First-principles data

formula & symmetry & case & method & remark & result \\
\hline
YInN2 & P-3m1 & O substituting for N (next to 3 In and 3 Y), 16.7% O & RPBE & - & calculated energy separation between the highest filled and lowest empty states 0.000 eV \\
ordered Sn0.125Si0.875 & I-42m, no. 121 & Co at the Si position (CoSi) (site 1 of 3), 1 out of 28 & r2SCAN & - & calculated energy separation between the highest filled and lowest empty states 0.000 eV \\
BiSb3Te6 & Cm, no. 8 & - & LDA & - & calculated energy separation between the highest filled and lowest empty states 0.058 eV \\
TiSn3S4Se4 & P3m1, no. 156 & Sc at the Sn position (ScSn) (site 3 of 3), 1 out of 12 & r2SCAN+D3(BJ) & doubtful: the moment doesn't fit the electron count, so bands are partly filled on this k-mesh & calculated energy separation between the highest filled and lowest empty states 0.000 eV \\
ZnGeP2 & P-4m2, no. 115 & neutral P-on-Zn antisite (PZn), 32-atom simulation cell & PBEsol & - & calculated energy separation between the highest filled and lowest empty states 0.000 eV \\
MnSe & C2/m & Sb substituting for Se, under +2% of biaxial strain in the (11-20) plane, 1 in 18 & PBEsol & - & calculated energy separation between the highest filled and lowest empty states 0.000 eV \\
SiSn & F-43m & neutral Sn vacancy, 32-atom cell & RPBE & - & calculated energy separation between the highest filled and lowest empty states 0.000 eV \\
t-Te & - & neutral O interstitial (O_i), 27-atom simulation cell & PBE & - & calculated energy separation between the highest filled and lowest empty states 0.082 eV \\
GaAl4As3Sb2 & Cm & Si substituting for Sb (site 1 of 2), 1 in 6 & SCAN & - & calculated energy separation between the highest filled and lowest empty states 0.000 eV \\
Sn2GeSTe2 & P3m1, no. 156 & neutral Te-on-Ge antisite (TeGe), 24-atom simulation cell & PBE & - & calculated energy separation between the highest filled and lowest empty states 0.000 eV \\
Cr2CdSe4 & I41/amd, no. 141 & Au at the Cd position (AuCd), 1 out of 4 & PBEsol & - & calculated energy separation between the highest filled and lowest empty states 0.000 eV \\
ordered Sn0.375Ge0.625 & P3m1, no. 156 & neutral missing Sn atom (VSn) (site 1 of 3), 32-atom simulation cell & optB86b-vdW & - & calculated energy separation between the highest filled and lowest empty states 0.000 eV \\
ordered AlSe0.75S0.25 & Cm, no. 8 & neutral Al-on-S antisite (AlS), 32-atom simulation cell & PBE0@PBE & - & calculated energy separation between the highest filled and lowest empty states 1.109 eV; net spin magnetic moment per cell 1 μ_B; largest on-site spin moment 0.075 μ_B \\
RbSO2F & P21/m & H substituting for O, 12.5% H & HSE06 & - & calculated energy separation between the highest filled and lowest empty states 2.702 eV; net spin magnetic moment per cell 1 μ_B; largest on-site spin moment 0.217 μ_B \\
ordered MoSe0.5Te1.5 & P3m1, no. 156 & Cl at the Se position (ClSe) (site 2 of 2), doped with 12.5% chlorine & LDA & - & calculated energy separation between the highest filled and lowest empty states 0.000 eV \\
Sn3Ge9Si4 & P3m1 & - & PBE+D3(BJ) & - & calculated energy separation between the highest filled and lowest empty states 0.000 eV \\